* RaSeCl [Immm]: r2SCAN+rVV10 effective electron mass in the b direction 0.14 m_0, effective electron mass in the a direction 4.9 m_0
* RbAuBr<sub>2</sub>Cl<sub>2</sub> [C2/c]: r2SCAN+rVV10 electron effective mass along a direction 20° from [100] 3.0 m_0, effective electron mass in the b direction 10 m_0, conduction-band effective mass at 20° from the normal to the (001) plane 10 m_0
* ordered Rb<sub>0.5</sub>Na<sub>0.5</sub>ZnBr<sub>3</sub> [C2/c]: r2SCAN+rVV10 electron effective mass along a direction 2° from [100] 0.37 m_0, conduction-band effective mass at 2° from the normal to the (001) plane 0.42 m_0, effective electron mass in the b direction 0.50 m_0
* NaIn(SeO<sub>3</sub>)<sub>2</sub> [Pnma]: r²SCAN effective electron mass in the b direction 0.51 m_0, conduction-band effective mass along c 1.1 m_0, effective electron mass in the a direction 2.1 m_0